{"formula": "chromium silicon telluride", "sg": "R-3", "case": "nanosheet, 1-layer", "xc": "rev-vdW-DF2", "EA [eV]": 4.70}
{"formula": "CeZr3O8", "sg": "Amm2", "case": "substitutional indium on the zirconium site (In_Zr) (site 1 of 2), 1 out of 6", "xc": "GGA-PBEsol", "cell parameter a [Å]": 3.680, "b [Å]": 7.228, "lattice parameter c [Å]": 10.55, "mean distance between the dopant and its 8 nearest neighbours [Å]": 2.299, "change in average atomic volume [%]": 1.146}
{"formula": "(100)-oriented LaPd2Sb2 surface", "sg": "P4/nmm", "case": "6.9 Å slab", "xc": "PET-OMAD-S (machine-learned potential)", "surface energy σ [J/m²]": 0.76}
{"formula": "BaMgMnO3", "sg": "C2", "case": "substitutional lithium on the magnesium site (Li_Mg), 1 out of 6", "xc": "GGA-PBE", "remark": "doubtful", "net spin magnetization integrated over the cell [Bohr magnetons]": 0.241, "maximum local spin moment [Bohr magnetons]": 4.207}